DFT results

At the harmonic transition-state theory on optB88-vdW//rev-vdW-DF2 level, the reaction CH<sub>3</sub>CH<sub>2</sub>OH* → CH<sub>3</sub>CHOH* + H* on Ru(0001) precovered with 1.3 hfac per nm² (1.59 nm² cell, hfac: hexafluoroacetylacetonate) (remark: the same calculation in rev-vdW-DF2 missed its lab check on clean surfaces' barriers; any barrier to entering the layer is left out) shows a log10 of the unblocked reaction probability per gas-surface encounter at 300 °C (no blocking by the layer) of -0.2.
At the harmonic transition-state theory on optB88-vdW//rev-vdW-DF2 level, the reaction Ir(CH2CHCH2)(CO)3* → Ir(CH2CHCH)(CO)3* + H* on Ir(211) precovered with 7.7 CO per nm² (1.82 nm² cell) (remark: the same calculation in rev-vdW-DF2 missed its lab check on clean surfaces' barriers; only an estimate, as no saddle converged; may be too fast, as any rise to the separated fragments isn't counted) shows a log10 of the unblocked reaction probability per gas-surface encounter at 300 °C (no blocking by the layer) of 0.0.
At the harmonic transition-state theory on RPBE//rev-vdW-DF2 level, (CH<sub>3</sub>)<sub>3</sub>CN elimination from Mo((CH<sub>3</sub>)<sub>3</sub>CN)2(N(CH<sub>3</sub>)<sub>2</sub>)2* to Mo((CH<sub>3</sub>)<sub>3</sub>CN)(N(CH<sub>3</sub>)<sub>2</sub>)2* + (CH<sub>3</sub>)<sub>3</sub>CN* on Mo(321) with a CO precoverage of 5.4 per nm² (in-plane cell area 1.67 nm²) (remark: the barrier may be far too high, as the path may not begin at the reactant's lowest pose; the layer rearranges into a higher form than its reference, and a lower one may exist; may be too fast, as any rise to the separated fragments isn't counted) shows a log10 of the unblocked reaction probability per gas-surface encounter at 300 °C (no blocking by the layer) of -34.8.
According to harmonic transition-state theory on RPBE//rev-vdW-DF2, the reaction C<sub>2</sub>H<sub>2</sub>* → 2 CH* on Si-terminated Mo<sub>3</sub>Si(110) precovered with 11.8 N per nm² (in-plane cell area 1.35 nm²) (remark: the layer has a lower arrangement that the search missed; the surface itself rearranges; the layer rearranges into a lower form than its reference; may include a further rebuilding of the surface; any barrier to entering the layer is left out) has a log10 of the unblocked reaction probability per gas-surface encounter at 300 °C (no blocking by the layer) of -0.7.
According to harmonic transition-state theory on RPBE//rev-vdW-DF2, the reaction RhCp(CO)2* → Rh(CO)2* + (Cp)* on Rh(211) precovered with 7.9 NH per nm² (1.78 nm² cell) (remark: may be too fast, as any rise to the separated fragments isn't counted) has a log10 of the unblocked reaction probability per gas-surface encounter at 300 °C (no blocking by the layer) of -9.5.
According to harmonic transition-state theory on RPBE//rev-vdW-DF2, the reaction Ti(N(CH3)2)2Cl2* → Ti(N(CH3)2)2Cl* + Cl* on Al-terminated γ-TiAl(110) precovered with 7.3 Cl per nm² (1.37 nm² cell) (remark: the layer has a lower arrangement that the search missed; the saddle has no imaginary mode on a rigid slab; the surface itself rearranges; counts from the reactant's rearranged layer; the top may be too high, as its layer is in a higher form than the reactant's; the search may have missed a lower arrangement of the layer; may include a further rebuilding of the surface; the layer is metastable; any barrier to entering the layer is left out; may be too fast, as any rise to the separated fragments isn't counted) has a log10 of the unblocked reaction probability per gas-surface encounter at 300 °C (no blocking by the layer) of -37.0.